Simulation summary

1. BeTe [F-43m], -0.8% biaxial strain in the (111) plane: GFN1-xTB (tight binding) volume 21.1 Å³/atom
2. La2FeTe (lanthanum iron telluride) [R-3m], in the La2GaTe lattice: r2SCAN meta-GGA net spin moment 0.19 μ_B/atom